First-principles data

compound  case  functional  remark  s-orbital spin population in the atom's PAW sphere [electrons]
gallium zinc oxide (amorphous, 2 Ga per 1 Zn)  H atom (neighbours Zn at 1.71 Å (which has 4 O), Ga at 1.91 Å (5 O); nearest O at 2.35 and 2.36 Å) with the most spin in its sphere at interstitial H (charge 0; as H on metal; nearest metals Zn at 1.7 Å, Ga at 1.9 Å, Ga at 2.6 Å, Zn at 2.8 Å and Ga at 3.4 Å)  r2SCAN  a learned potential made the glass; the structure isn't a minimum in HSE06; this form is never the stable one in HSE06  0.230